DFT results

With GGA-PBEsol, we obtain for Sc2Ga2SiO8 in C2/m a cell parameter a of 11.57 Å, a b of 2.948 Å and a c of 9.727 Å.
With DFT-LDA, we obtain for MnFeCo in P3m1 a cell parameter a of 2.395 Å, a c of 5.880 Å, a density of 9.647 g cm⁻³, an average nearest-neighbor distance of 2.370 Å and a shortest interatomic contact of 2.357 Å.